Simulation summary

Formula & Symmetry & Method & Result \\
\hline
BaCrN2 & Cmce & r²SCAN & formation energy per atom -1.0 eV atom⁻¹ \\
C16H10BrF3N2O & P-1 & r2SCAN+rVV10 & occupation n_2p per N atom 3.5; occupied N 2p band center relative to the valence band maximum -3.18 eV; occupation n_4p per Br atom 5.0; occupied Br 4p band center relative to the valence band maximum -1.91 eV; occupation n_2p per F atom 5.2; occupied F 2p band center relative to the valence band maximum -5.95 eV \\
LaV(PO4)2 & #12 & r2SCAN+U shifted to the HSE06 gap & index of refraction at 589 nm along a principal axis tilted 18° from a 1.74; refractive index for 589 nm light polarised parallel to the b-axis 1.79; n (λ = 589 nm, E at 19° to c) 1.81 \\
C10H15N3O4 & #7 & r2SCAN+rVV10 & occupation n_2p per N atom 3.1; occupied N 2p band center relative to the valence band maximum -7.06 eV \\
La2Ni3Ga & #194 & r²SCAN & perceptual lightness L* 82; redness (a*) -3; color parameter b* 7; C*_ab 8 \\
YCm3(PO4)4 & Cm & r2SCAN shifted to the HSE06 gap & photon energy hν at the 1 per micron onset of direct absorption 7.13 eV; theoretical E_onset − E_g 0.11 eV; photon energy hν at the 10 per micron onset of direct absorption 7.44 eV; α at 589 nm (direct transitions only) 0.00 per μm; maximum theoretical PV efficiency for a 0.5-micrometer-thick absorber (direct absorption only) 0.0 % \\
monoclinic samarium oxide & - & r²SCAN & mean Bader atomic volume of samarium 15.5 Å^3; mean Bader atomic volume of oxygen 14.6 Å^3 \\
BaCo2Ga9 & #191 & r²SCAN & occupation n_5p per Ba atom 5.9; Ba 5p-band center vs. E_F (occupied states) -14.06 eV; occupation n_3d per Co atom 8.0; Co 3d-band center vs. E_F (occupied states) -2.04 eV; occupation n_4s per Ga atom 1.1; Ga 4s-band center vs. E_F (occupied states) -6.39 eV \\
Tl2Cu2Zr3S8 & C2/m & r²SCAN & shortest Cu–S distance 2.28 angstrom; shortest Zr–S distance 2.56 angstrom; shortest Tl–S distance 3.21 angstrom \\
CaZn4Ga3 & #123 & r²SCAN & mean net atomic charge of Ca from Bader analysis 1.40 e; mean net atomic charge of Zn from Bader analysis 0.00 e; mean net atomic charge of Ga from Bader analysis -0.47 e \\
Na3IBr2 & #71 & r2SCAN+rVV10 & mean net atomic charge of Na from Bader analysis 0.87 e; mean net atomic charge of I from Bader analysis -0.85 e; mean net atomic charge of Br from Bader analysis -0.88 e \\
ScTi5 & #189 & r²SCAN & net magnetic moment μ 0.0 μB per atom \\